Simulation summary

Crystal  System  Theory  Remark  Result
surface decomposition of CO2* to CO* + O* on the Si termination of NiSi2(111)  -  harmonic transition-state theory on RPBE//rev-vdW-DF2  the reactant is unbound in this method, so this means little  log10 kf(200 °C) in s⁻¹ 9.3; log10 kf(300 °C) in s⁻¹ 10.3; log10 kf(400 °C) in s⁻¹ 10.9
Si(110), with one H on each top Si atom  Si2H6 adsorbed, 1.25 nm² cell  transition-state theory on HSE06-D3(BJ)//r2SCAN+rVV10  not checked against measurements  log10(k_des/s⁻¹) for molecular desorption at 150 °C 12.0; log10(k_des/s⁻¹) for molecular desorption at 250 °C 12.5; log10(k_des/s⁻¹) for molecular desorption at 350 °C 12.9; log10(k_des/s⁻¹) for molecular desorption at 450 °C 13.1